First-principles data

* SeI2Cl6 (C2/c): r2SCAN+rVV10 Se 4p orbital occupancy per atom 3.0, I 5p orbital occupancy per atom 4.7, occupied I 5p band center relative to the valence band maximum -1.73 eV, Cl 3p orbital occupancy per atom 5.2, occupied Cl 3p band center relative to the valence band maximum -2.99 eV
* Cs₃Tb₃NpS₈ (R3̄m): r2SCAN+rVV10 shifted to the HSE06 gap refractive index n (λ → ∞) 2.06, ε_inf 4.23, refractive index at 589 nm 2.12, long-wavelength birefringence 0.098, Δn at 589 nm 0.118, Abbe number 21
* RuIr2 (I4/mmm): r²SCAN interband imaginary permittivity ε″ at 0.5 eV 161, interband imaginary permittivity ε″ at 0.75 eV 68, interband imaginary permittivity ε″ at 1 eV 53, interband imaginary permittivity ε″ at 1.25 eV 45, interband imaginary permittivity ε″ at 1.5 eV 44, interband imaginary permittivity ε″ at 2 eV 39
* Ti2Se3 (R-3): r²SCAN unscreened plasma frequency 1.54 eV, Fermi-surface rms average of v_F 1.88 ×10⁵ m/s, interconnect figure of merit ρλ 42.3 ×10⁻¹⁶ Ω m², smallest principal plasma frequency 0.83 eV, highest plasma frequency ω_p in any direction 1.80 eV, ρ_0λ along the best axis 32.4 ×10⁻¹⁶ Ω m²